compound & space group & functional & atomic volume [Å^3/atom] \\
\hline
CdGeK$_2$S$_4$ & No. 5 & r2SCAN & 27.9 \\
ScTi$_2$N (scandium titanium nitride) & No. 166 & r2SCAN & 15.0 \\